{"formula": "ZrO2", "sg": "P42/nmc", "case": "Be(Zr)", "xc": "G0W0@r2SCAN + r2SCAN relaxation energies", "remark": "the host's gap may be too narrow; the carriers probably lie mostly on the host's atoms; not converged with the cell's size; not checked against measurements", "(3+/2+) CTL above the VBM [eV]": 1.10, "(2+/2−) CTL above the VBM [eV]": 1.70}
{"formula": "interphase-boundary diffusion of Si along coincidence-matched Cu(111)/N-terminated WC-prototype TaN(0001)", "case": "matched at 4:3 surface cells, rotated by 30°, TaN strained by -0.6% and -0.6%", "xc": "DFT-PBEsol", "remark": "the same calculation in r2SCAN missed its lab check; an idealized interface", "sum of migration energy along [-101] and any defect formation energy [eV]": 1.33, "sum of migration energy along [1-21] and any defect formation energy [eV]": 1.33, "activation energy in the easiest direction minus the bulk value [eV]": -0.54, "Ea,gb(min) − Ea,bulk + ΔE_seg [eV]": -1.06}
{"formula": "amorphous In-Ga oxide (In:Ga = 1:5)", "case": "O atom (bonded to 1 In and 2 Ga; 2.92 Å from the defect) at an O vacancy (charge +2; the missing O was bonded to 1 In and 2 Ga; nearest metals Ga at 2.1 Å, Ga at 2.3 Å, In at 2.4 Å, Ga at 3.1 Å and Ga at 3.2 Å)", "xc": "DFT-r2SCAN", "remark": "such values missed their lab check; a learned potential made the glass; includes a lasting rearrangement of the glass; the sign means little, as η is near 1", "¹⁷O quadrupolar coupling constant C_Q [MHz]": 5.49, "quadrupole asymmetry parameter η": 0.91}
{"formula": "amorphous In-Ga oxide (In:Ga = 1:2)", "case": "In atom (bonded to 5 O at 2.06 to 2.60 Å), defect-free, quenched sample 4", "xc": "r2SCAN with semicore states", "remark": "such values missed their lab check, which had only other elements; a learned potential made the glass", "¹¹⁵In nuclear quadrupole coupling constant (C_Q) [MHz]": -220}
{"formula": "Ru(cymene)(tmm) adsorbed on Ru(0001) precovered with 7.5 NH per nm²", "case": "1.59 nm² cell, cymene: p-cymene, tmm: trimethylenemethane", "xc": "optB88-vdW//rev-vdW-DF2", "remark": "the same calculation in rev-vdW-DF2 missed its lab check on clean surfaces; the layer has a lower arrangement that the search missed", "adsorption energy, with more negative values meaning stronger binding [eV]": -1.21}
{"formula": "GaF3(01-12) surface at a six-coordinate site", "case": "reaction GaBr2* + F* → Ga vacancy + GaFBr2(g) at a top Ga atom (originally bonded to 6 F), 2.01 nm² cell", "xc": "RPBE//r2SCAN+rVV10", "remark": "not checked against measurements; a state may be metastable", "energy cost of releasing the etch product from the surface into the gas phase [eV]": 0.84}
{"formula": "dissociation of adsorbed SiH3N(CH3)2 into adsorbed N(CH3)2 and SiH3 on the Si-terminated (112) surface of tetragonal WSi2 carrying 9.6 CO per nm²", "case": "1.24 nm² cell", "xc": "RPBE//rev-vdW-DF2", "remark": "the layer has a lower arrangement that the search missed; the surface itself rearranges; counts from the reactant's rearranged layer; the top may be too high, as its layer is in a higher form than the reactant's; the search may have missed a lower arrangement of the layer; may include a further rebuilding of the surface; the layer is metastable; it binds differently on the clean surface", "change in transition-state energy from the clean surface, with both energies relative to the gas [eV]": 1.51}
{"formula": "a shorted capacitor of polar (Pca21) Hf0.5Zr0.5O2 (001) between Mo(110) electrodes", "case": "8 cation planes thick, ordered alloy, bcc Mo strained to fit the film, abrupt single-domain model, polarization counted from cubic fluorite, with Mg in place of all the outermost cations and 1 O removed for each outermost cation at its top interface, polarized toward the top interface, at the interface that the polarization points away from", "xc": "r2SCAN+rVV10", "remark": "not checked against measurements; the film became distorted at an interface", "areal number density of film O to electrode Mo contacts [per nm²]": 18.9, "d_min(O_film–Mo_electrode) [Å]": 2.06, "average O(film)–Mo(electrode) contact distance [Å]": 2.18, "areal number density of film Hf to electrode Mo contacts [per nm²]": 12.6, "d_min(Hf_film–Mo_electrode) [Å]": 2.95, "average Hf(film)–Mo(electrode) contact distance [Å]": 3.43}
{"formula": "*CH3CH2CH2 → *CH3CHCH2 + *H on the Al/Ru-terminated RuAl(110) facet", "xc": "r2SCAN+rVV10//rev-vdW-DF2", "remark": "the same calculation in rev-vdW-DF2 missed its lab check; the slab's lower magnetic state isn't used", "forward barrier Ea,fwd, referenced to the adsorbed reactant [eV]": 0.08}
{"formula": "Si_Se in free-standing monolayer penta-PdSe2", "xc": "rev-vdW-DF2", "remark": "such values missed their lab check", "(0/−) CTL above the VBM [eV]": 1.60, "(0/−) CTL below the CBM [eV]": -0.21, "(0/-1) charge transition level relative to the vacuum level [eV]": -4.00}
{"formula": "clean Ir(111)", "case": "ordered monolayer of the sulfonic acid C12H26O3S (R-SO3H → RSO3* + ½ H2, R = dodecyl), 3.93 molecules per nm², 1 per cell", "xc": "r2SCAN+rVV10 on rev-vdW-DF2 geometries", "remark": "this kind of calculation missed its lab check; such changes were mostly too negative", "overlayer-induced change in work function ΔW [eV]": -0.37}
{"formula": "hexagonal La2O3", "sg": "P-3m1", "case": "Ge on La's site next to Ge on La's site, charge +1, spin 1/2, about C1 symmetry, nucleus: Ge with 4 O at 1.75 to 1.79 Å, part of the defect, 3.76 Å from the atom with the most spin", "xc": "DFT-HSE06", "remark": "this charge is never the stable one", "germanium-73 quadrupole coupling constant (QCC) [MHz]": -21.2, "η": 0.76, "net spin within the atom's Voronoi cell [electrons]": 0.001, "integrated p spin density inside the atomic PAW sphere [electrons]": 0.001}
{"formula": "4H-SiC", "sg": "P63mc", "case": "C on Si's site next to N on C's site, 4H polytype, charge -1, on the Si site with 4 C at 1.88 to 1.89 Å and the C site with 4 Si at 1.88 to 1.90 Å, atom: N with 3 Si at 1.77 Å, part of the defect", "xc": "DFT-r2SCAN", "ground-state Bader charge of N [e]": -2.27}
{"formula": "HfO2/SiO2 on a (110)-oriented silicon substrate", "case": "O atom (bonded to 4 Hf at 2.10 to 2.38 Å; 2.7 Å from the defect's centre; 4.2 Å into the amorphous HfO2 from the SiO2/HfO2 interface nearest the channel's lower face) at an O vacancy (charge 0; 4.8 Å into the amorphous HfO2 from the SiO2/HfO2 interface nearest the channel's upper face) in a stack", "xc": "r2SCAN ΔSCF on HSE06 geometries", "remark": "atoms' shifts narrowly missed their lab check; one small model of the interface; includes this model's interface dipole; not converged with the cell's size", "O 1s core-level shift (CLS) referenced to the mean binding energy within the a-SiO2 on the channel's upper side in the absence of the defect [eV]": -1.49}
{"formula": "thermal ALD of ZrSi2 on Si-terminated ZrSi2(021) (axes c < a < b) from Zr(N(CH3)2)3Cp, then SiH2Cl2", "case": "doses: 10 Pa for 2 s then 100 Pa for 10 s, with 5 s purges", "xc": "a mean-field microkinetic model on optB88-vdW//rev-vdW-DF2 (worse than guessing on published processes)", "remark": "this model missed its lab check; the model has no sink for the precursor's carbon, so any that stays limits growth; some by-products' volatility is assumed; no growth of ZrSi2, with solid Si3N4 favoured; that may be false, as this functional puts deposition too far uphill; not yet steady", "net growth per cycle of silicon at a deposition temperature of 100 °C [atoms/nm²]": 0.00, "net growth per cycle of zirconium at a deposition temperature of 100 °C [atoms/nm²]": 0.00}
{"formula": "O adatom on Pd(100)", "xc": "DFT-PBEsol", "remark": "the same calculation in r2SCAN+rVV10 missed its lab check on barriers", "adatom migration barrier for hopping in the most favourable direction [eV]": 0.272}